Simulation summary

[r²SCAN] intermetallic Ag4Zn3Al2 in P-1: bulk modulus B = 105 GPa
[r2SCAN+rVV10] InAsS in P21/m: bulk modulus B = 60 GPa
[r²SCAN] Pd5Ga2Si in Pbam: bulk modulus B = 154 GPa
[r²SCAN] intermetallic LaRh2Zn4 in I4/mmm: bulk modulus B = 125 GPa
[r²SCAN] intermetallic LaRhPt2 in R-3m: bulk modulus B = 170 GPa
[r2SCAN+rVV10] erbium silver telluride (ErAgTe2) in P-421m: bulk modulus B = 50 GPa
[r²SCAN] intermetallic Sc3Ag4Al4 in Immm: bulk modulus B = 91 GPa
[r²SCAN] L12 AgPt3: bulk modulus B = 222 GPa
[r²SCAN] Fe7Ga in P4/mmm: bulk modulus B = 169 GPa
[r²SCAN] calcium platinum germanide (CaPt3Ge) in P4mm: bulk modulus B = 138 GPa
[r²SCAN] dysprosium nickel germanide (Dy4Ni3Ge) in Pmm2: bulk modulus B = 82 GPa
[r²SCAN] Sr6CdHfB6O18 in R-3: bulk modulus B = 79 GPa
[r²SCAN] intermetallic Sc2TiPt3 in Immm: bulk modulus B = 156 GPa
[r²SCAN] Ti9C4O2 in P-3c1: bulk modulus B = 210 GPa
[r2SCAN+rVV10] Hg8MoAs7P8 in P1: bulk modulus B = 31 GPa
[r2SCAN+rVV10] InGeTe3 in R-3: bulk modulus B = 27 GPa
[r²SCAN] MnPd2 in I4/mmm: bulk modulus B = 153 GPa
[r²SCAN] intermetallic Re5Co2 in R-3m: bulk modulus B = 304 GPa
[r²SCAN] intermetallic Ta3Pd2 in I4/mmm: bulk modulus B = 212 GPa
[r2SCAN+rVV10] magnesium palladium antimonide (Mg3Pd4Sb) in R-3m: bulk modulus B = 116 GPa
[r2SCAN+rVV10] Sr2CeTaO6 in C2/m: bulk modulus B = 141 GPa
[r2SCAN+D4] Ga2SO9TeH2 in P21/m: bulk modulus B = 59 GPa
[r²SCAN] intermetallic BaCuSn3 in I4mm: bulk modulus B = 53 GPa
[r2SCAN+U] SnVO4 in I41md: bulk modulus B = 218 GPa